Formula, Symmetry, System, Theory, Remark, Result, measured
CsTlCu2O2, "P-4, tetragonal", -, r²SCAN+U, -, enthalpy of formation -0.86 eV/atom, -
cervantite (diantimony tetroxide), -, -, r²SCAN, -, enthalpy of formation -1.50 eV/atom, "formation enthalpy = -907.5 kJ/mol for Sb2O4 (cervantite, 298.15 K)"
MgFeV4O12, "C2/c, monoclinic", -, r²SCAN+U, the magnetic order is undecided, maximum magnetic moment on an individual atom 3.37 μ_B; saturation magnetisation μ_0M_s 0.00 T; E(lowest non-FM order) − E(FM) 0.0 meV per magnetic atom, -
Ba2SiAs4, "I-42d, tetragonal", "temperature: 300, bands: hse06, carriers: electrons, doping: 19", "AMSET without the carriers' screening of phonons (r²SCAN's bands fitted to HSE06's, with spin-orbit coupling)", -, μn at 300 K from AMSET 22 cm2/V·s; electron mobility μe at 300 K along the second-highest-mobility axis (AMSET) 28 cm2/V·s; Fröhlich scattering fraction for electrons in the impurity-free crystal at 300 K 98 %; inverse electron lifetime due to polar phonons in the impurity-free crystal at 300 K 111.8 per ps; μn from AMSET at 300 K and 10¹⁹ electrons/cm³ 19 cm2/V·s; AMSET n-type conductivity at 300 K for n = 10¹⁹ cm⁻³ 31 S/cm, -
Hf7SnO16, "I-4m2, tetragonal", -, PBEsol, -, calculated electronic band gap 4.15 eV, -
ZnBeSe2, "P-4m2, tetragonal", temperature: 300, r²SCAN+rVV10, -, c-axis lattice thermal conductivity at 300 K from the Boltzmann transport equation with r2SCAN 19.07 W/(m·K), -
TlSbPo2, "P6_3/mmc, hexagonal", -, r²SCAN+rVV10, -, ρ 8.71 g/cm³; energy relative to the most stable decomposition products 11 meV per atom; cohesive energy 2.63 eV/atom; Fermi-level density of states 0.00 per eV per atom, -
RuSi3B4C3, "P3m1, trigonal", -, r²SCAN, -, enthalpy of formation -0.04 eV/atom, -
MgZn2N2, "P-3m1, trigonal", -, Boltzmann equation in r²SCAN, -, wave-like tunneling fraction of the lattice thermal conductivity at 300 K from the Boltzmann transport equation with r2SCAN 13.98 %; anisotropy factor κ_lat(max)/κ_lat(min) at T = 300 K from the BTE with the r2SCAN meta-GGA 1.05; r2SCAN BTE phonon thermal conductivity κph in the direction of poorest heat conduction at 300 K 3.60 W/(m·K); average phonon linewidth-to-frequency ratio at 300 K from the Boltzmann transport equation with r2SCAN 7.86 %; r²SCAN-calculated mean κph at 300 K 3.66 W/(m·K), -
SnGeTe2, "Pm, monoclinic", -, HSE06, -, calculated smallest valence-to-conduction band separation at the same k-point 0.25 eV, -
Ca2TiNbO6, "R3, rhombohedral", -, r²SCAN, the magnetic order is undecided, maximum magnetic moment on an individual atom 0.60 μ_B; saturation magnetisation μ_0M_s 0.09 T; E(lowest non-FM order) − E(FM) 1 meV per magnetic atom, -
HgZn2Be7Te10, "P-4m2, tetragonal", temperature: 300, "Boltzmann equation in PET-MAD, on a structure that the potential relaxed and DFT didn't", -, "off-diagonal fraction κOD/κL at 300 K (phonon Boltzmann transport, MLFF) 1.92 %; 4-phonon scattering normalised by total scattering for heat-transporting modes at 300 K (phonon Boltzmann equation, MLFF) 9.6 %; MFP below which phonons contribute 50% of κ_lat at 300 K (ML potential, BTE) 43.5 nm; κ_lat (a axis, 300 K, MLIP-BTE) 9.45 W/(m·K); lattice thermal conductivity along the b axis at 300 K from the Boltzmann transport equation with a machine-learning potential 9.45 W/(m·K); lattice thermal conductivity κL in the c direction at 300 K from the phonon BTE with a machine learning interatomic potential 3.01 W/(m·K)", -
CsHgGaSe3, "C2/c, monoclinic", temperature: 300, Boltzmann equation in r²SCAN+rVV10, -, "direction-averaged lattice contribution to the thermal conductivity at 300 K from Boltzmann transport theory at the r2SCAN level 0.54 W/(m·K); r2SCAN BTE phonon thermal conductivity κph in the direction of poorest heat conduction at 300 K 0.28 W/(m·K); anisotropy factor κ_lat(max)/κ_lat(min) at T = 300 K from the BTE with the r2SCAN meta-GGA 2.33; mean phonon Γ/ω (r2SCAN+vdW, 300 K) 4.9 %; off-diagonal share of the phonon thermal conductivity at 300 K (r2SCAN including dispersion interactions) 34 %", -
Cs4Te3SeS2, "P1, triclinic", -, an optimally tuned hybrid (PBE-based), -, tuned short-range Fock exchange fraction α 34.1 %; mean-square spread of the Wannier orbital chosen for optimal tuning 5.12 Å², -
Zr4AlC3, "P6_3/mmc, hexagonal", -, r²SCAN+rVV10, -, "ωp,mid/ωp,max (principal values) 1; solar absorptivity of a planar surface 50 %; T_vis (daylight, 10 nm thick film) 28 %; plasmonic figure of merit −ε′/ε″ at 633 nm 0.00; reflectivity at 633 nm 50 %; reflectance difference between polarizations at 633 nm 4 points", -
Cu2ZnO4, "I4_1/amd, tetragonal", -, r²SCAN+U, -, calculated electronic band gap 0.89 eV, -